Computed values

α-alumina, complex of germanium incorporated on the aluminum sublattice and silicon incorporated on the aluminum sublattice (GeAl–SiAl), charge -1, spin 1/2, about C3 symmetry, nucleus: Al with 6 O at 1.81 to 1.99 Å, 4.09 Å from the atom with the most spin, mean of 3 alike | DD-PBE0 on HSE06 geometries (remark: this charge is never the stable one; the isotropic part lacks core polarization) | isotropic ²⁷Al HFCC: 1.79 MHz | b(²⁷Al) = (A∥ − A_iso)/2: 0.31 MHz
wurtzite aluminum nitride, complex of hafnium incorporated on the aluminum sublattice and silicon incorporated on the aluminum sublattice (HfAl–SiAl), charge +1, spin 1/2, about C1 symmetry, nucleus: Al with 4 N at 1.87 to 1.95 Å, 3.26 Å from the atom with the most spin | DFT-HSE06 (remark: sensitive to the k-mesh; rough, as it's sensitive to the k-mesh; the isotropic part lacks core polarization) | isotropic ²⁷Al HFCC: 13.5 MHz | b(²⁷Al) = (A∥ − A_iso)/2: 1.25 MHz